First-principles data

surface dissociation step SiHSiH(ad) → 2 SiH(ad) on ruthenium(10-15) / harmonic transition-state theory on rev-vdW-DF2 (remark: this method missed its lab check on barriers; an adsorbate has partly split) / log10 of the forward rate constant in s⁻¹ at 200 °C 4.3 / log10 of the forward rate constant in s⁻¹ at 300 °C 5.8 / log10 of the forward rate constant in s⁻¹ at 400 °C 6.9
MoO<sub>2</sub>Br<sub>2</sub>(ads) → MoO<sub>2</sub>Br(ads) + Br(ads) on Mo(110) at a Zn precoverage of 14.3 nm⁻², 1.12 nm² cell / harmonic transition-state theory on optB88-vdW//rev-vdW-DF2 (remark: the same calculation in rev-vdW-DF2 missed its lab check on clean surfaces' barriers; the barrier may be far too high, as the path may not begin at the reactant's lowest pose; DFT didn't follow the whole path; may be too fast, as any rise to the separated fragments isn't counted) / log10 of the forward rate constant in s⁻¹ at 200 °C 7.7 / log10 of the forward rate constant in s⁻¹ at 300 °C 8.6 / log10 of the forward rate constant in s⁻¹ at 400 °C 9.2 / base-10 logarithm of the reactive sticking coefficient at 300 °C 0.0